DFT results

* Sc2InYN4 [Cm]: PET-OMat-S (machine-learned potential) shear modulus (Hill average) 102.1 GPa, Young's modulus (Hill average) 254.4 GPa, Poisson's ratio (Hill average) 0.245, longitudinal speed of sound in a polycrystal 7.285 km/s, transverse speed of sound in a polycrystal 4.231 km/s, elastic Debye temperature 598.7 K
* Ca2Pt5AuAl4 [Cmmm]: PET-OMAD-S (machine-learned potential) shear modulus (Hill average) 63.95 GPa, Young's modulus (Hill average) 165.2 GPa, highest zone-centre vibration of the computed cell 428.6 cm⁻¹, energy of mixing from CaPt3Al2 and CaAu3Al2 in the P6/mmm structure 5.912 meV/atom, Poisson's ratio (Hill average) 0.292, longitudinal speed of sound in a polycrystal 4.518 km/s
* CdCo3Ge2 [P6/mmm]: MACE-MPA-0 (machine-learned potential) shear modulus (Hill average) 68.24 GPa, Young's modulus (Hill average) 174.8 GPa, elastic constant C11 228.3 GPa, elastic constant C12 87.09 GPa, elastic constant C13 80.35 GPa, elastic constant C33 245.1 GPa
* cubic perovskite BaNbO3 [Pm-3m]: PET-OMAD-S (machine-learned potential) shear modulus (Hill average) 91.13 GPa, Young's modulus (Hill average) 233.5 GPa, elastic constant C11 336.8 GPa, elastic constant C12 98.54 GPa, elastic constant C44 76.10 GPa, Poisson's ratio (Hill average) 0.281